DFT results

PaSc3 (space group P-6m2, No. 187) by DFT (PBEsol) => shear modulus μ 39 GPa, Young's modulus 98 GPa
Be17Nb2 (01-11) (space group R-3m, No. 166) by DFT (r2SCAN) => surface formation energy 2.7 J m-2
La2MgNbO6 (space group P21/c, No. 14), start: r²SCAN by spin-polarised G0W0@r2SCAN => G0W0 quasiparticle energy of the lowest unoccupied d level measured from EC (r2SCAN start) 0.00 eV
O2Te4V3 (space group C2/m, No. 12) by r2SCAN+rVV10 => volume 24 Å^3/atom
OsSi4P4 (space group P1) by r2SCAN+rVV10 => formation energy from the elements -0.4 eV per atom
BaCrTeO6 (space group C2) by r2SCAN+U => bulk modulus K 99 GPa
CMgN2 (space group R-3m, No. 166) by HSE06 with spin-orbit coupling where it matters, over all directions => electron band mass 0.88 m_e
GaIn7Se16Te4 (space group I-4, No. 82) by r2SCAN+rVV10 => theoretical density 5.58 g/cm^3, energy above the lowest-energy combination of other phases 3 meV atom⁻¹, atomization energy per atom 3.16 eV per atom